Calculated properties

| Crystal | System | Theory | Remark | ΔE_final of the relaxed C-holding slab and everything that left it, at rest, relative to the untouched slab plus free C [eV] |
|---|---|---|---|---|
| clean Si(100) (p(2×2), buckled dimers) | one impact of a neutral 25 eV C atom, incident along the normal, on a line that passes 1.79 Å from Si at the top and 0.84 Å from Si 1.4 Å below the top, slab at 0 K | r2SCAN+rVV10 on r2SCAN geometries | not checked against measurements; not converged with the k-mesh; one trajectory, not a mean; too near zero to tell its sign | -0.29 |